DFT results

Within r2SCAN on HSE06 geometries, the Cu_i-C_O associate in α-quartz SiO2 in P3221 (charge +1, spin 1, about C1 symmetry, nucleus: O with 2 Si at 1.61 to 1.62 Å, 2.7 Å from the atom with the most spin) (remark: the ground state is unsure) is found to have a ¹⁷O CQ of -4.83 MHz and a spin density integrated over the atom's Voronoi cell of 0.038 electrons. Within one-shot HSE06 on r2SCAN+rVV10 orbitals and geometries, a free-standing (100) film of 6 cation layers cut from antipolar orthorhombic (Pbca) HfO2 (indexed on a 10.0 × 5.2 × 5.0 Å cell, with 1 H2O taken up on each face per 26 Å² cell) (remark: not checked against measurements; sensitive to the arrangement of H; the k-mesh can miss a band edge) is found to have an ionisation energy (mean of both faces) of 7.60 eV, an EA (average of both surfaces) of 1.56 eV and a calculated band gap (counting any surface states) of 6.0 eV. *BHCl2 → *BCl2 + *H over Ru(0001) was studied in RPBE//rev-vdW-DF2 (remark: not checked against measurements), where its reaction energy relative to isolated adsorbed species, without coadsorbate interactions equals 0.05 eV. A Ga atom (bonded to 4 O; 3.28 Å from the defect) at interstitial H (charge +1; as a hydroxyl; nearest metals Zn at 2.3 Å, Ga at 2.4 Å, In at 2.5 Å, In at 2.8 Å and Zn at 3.0 Å) in amorphous InGaZnO4 cooled from the melt at 3 K/ps was studied in LAK on r2SCAN geometries (remark: such values missed their lab check; a learned potential made the glass; includes a lasting rearrangement of the glass), where its ⁷¹Ga quadrupolar coupling constant C_Q equals -13.9 MHz. Within ωB97X-D3(BJ), gaseous SnH2(OMe)2⁻ (doublet, anion of: dihydridodimethoxotin) is found to have a shortest Sn–H bond length (central atom to ligand) of 1.733 Å, a center-to-ligand d_max(Sn–H) of 1.757 Å, a distance from the tin centre to a ligand oxygen atom of 2.129 Å, a H–Sn–H valence angle of 111 deg, a smallest hydrogen–tin–oxygen angle of 91 deg and a θ_max(H–Sn–O) of 93 deg. Within r2SCAN+rVV10, the etch step (*Si)2(*SiH)SiF + HF(g) → (*Si)2SiF2 + *SiH2 (HF breaking the Si-Si dimer bond; biaxially strained by +2%) on H-terminated Si(100)-(2×1) (one H per dimer atom) (1.23 nm² cell) (remark: its k-points omit Γ, so the gap may be too wide) is found to have a highest occupied level of the slab relative to the vacuum level before reaction of -5.61 eV and a pre-reaction lowest unoccupied energy level of the slab with respect to vacuum of -4.00 eV. Within r²SCAN, a single interstitial Ta atom in a-WSi2 (relaxed from the largest voids, mean over sites) (remark: a learned potential made the glass) is found to have a net Bader charge on Ta in the relaxed resting position of 0.98 e, a volume assigned to tantalum at rest by Bader partitioning of the charge density of 14.4 Å³, a Ta magmom, relaxed site of 0.0 μ_B and a nearest-neighbour distance from Ta at its equilibrium position of 2.50 Å. Within r²SCAN, a free-standing 0.62 nm diameter [100] nanowire of Mo in Im-3m (6 atoms per repeat, 300 K, current along the wire) (remark: not checked against measurements; very sensitive to the Fermi level) is found to have a G_ball of 3.48 G₀, a ballistic Landauer conductance per cross-sectional area G/A of 0.903 ×10¹⁵ S/m², an area-normalized ballistic conductance relative to bulk of 0.734 and an electrical conductivity normalized to the bulk value for the same constant relaxation time of 0.443. a shorted capacitor of wurtzite Al0.67Sc0.33N (0001) between Ti-ended TiN(111) electrodes (8 cation planes thick, ordered alloy with zigzag chains of the rarer cation, rock-salt TiN strained to fit the film, abrupt single-domain model, with 1 N added for each outermost cation at its top interface, polarized away from the top interface, planes counted from the interface that the polarization points away from) was studied in r2SCAN+rVV10 (remark: not checked against measurements; the electrode is strained by up to 5.6%; an electrode reconstructed), where its cation ⟨q_Bader⟩ in cation layer 7 equals 2.22 e and its cation ⟨q_Bader⟩ in cation layer 8 equals 1.77 e. *SiH2Cl → *SiH2 + *Cl over Ir(111) was studied in optB88-vdW//rev-vdW-DF2 (remark: not checked against measurements), where its reaction energy relative to isolated adsorbed species, without coadsorbate interactions equals -0.14 eV. Within RPBE//r2SCAN+rVV10, the etch step CH3Cl(g) → CH3 (on 1 N) + Cl (on 1 Ga) (CH3Cl breaking its C-Cl bond) on unpassivated GaN(10-10) surface (0.99 nm² cell) (remark: not checked against measurements) is found to have an adsorption energy ΔE_ads of the unreacted species (more negative = more strongly bound) of -0.21 eV and a reaction energy from separated reactants to product of -1.59 eV. The reaction Si-O + HBr → Si-Br + H-O of one molecule with one Si-O bond in porous organosilicate glass (SiCOH) with two methyl groups to three Si (modelled as Si27C18O45H54) (at one 1.64 Å bond picked for a low transition state, with the attacked Si bonded to 3 O and 1 C, and the leaving O to 2 Si at an angle of 128° to the bond) was studied in transition-state theory on r2SCAN+rVV10 (remark: not checked against measurements; the glass is a bond-switching model; rough, as the saddle's unstable mode wasn't resolved; no tunnelling or back reaction), where its log10(A/s⁻¹) at 900 °C (ZPE term included in A) equals 11.3. Within DFT-LDA, a 5-layer stack of WS2 in AbA BcB AbA BcB CaC stacking (sites lettered from the bottom, anions in capitals) (remark: not checked against measurements) is found to have a mean electrostatic potential at the atomic positions in layer 2 referenced to that in layer 1 (bottom layer counted first) of -65.6 mV, a mean electrostatic potential at the atomic positions in layer 3 referenced to that in layer 2 (bottom layer counted first) of 76.5 mV, a mean electrostatic potential at the atomic positions in layer 4 referenced to that in layer 3 (bottom layer counted first) of -77.7 mV and a mean electrostatic potential at the atomic positions in layer 5 referenced to that in layer 4 (bottom layer counted first) of -91.0 mV. Within scalar-relativistic LDA, a two-atom system of uncharged Os and Au in free space (lowest electronic state found, relative to the separate atoms) (remark: not checked against measurements; lacks spin-orbit coupling, which matters here) is found to have an energy relative to the separated atoms at R = 1.2 Å of 122.4 eV, an energy relative to the separated atoms at R = 1.3 Å of 76.14 eV, an energy relative to the separated atoms at R = 1.4 Å of 47.20 eV, an energy relative to the separated atoms at R = 1.5 Å of 28.87 eV, an energy relative to the separated atoms at R = 1.6 Å of 17.10 eV and an energy relative to the separated atoms at R = 1.8 Å of 4.576 eV. the (43-74)-twin boundary in WC-prototype TaN was studied in r²SCAN (remark: not checked against measurements; a lower structure may exist), where its separation energy equals 3.83 J/m². A Zn atom (bonded to 4 O at 1.94 to 2.15 Å) in amorphous gallium zinc oxide with an atomic Ga:Zn ratio of 1:5 (defect-free, quenched sample 1) was studied in LAK on r2SCAN geometries (remark: such values missed their lab check; a learned potential made the glass), where its ⁶⁷Zn NQCC (C_Q) equals 21.2 MHz.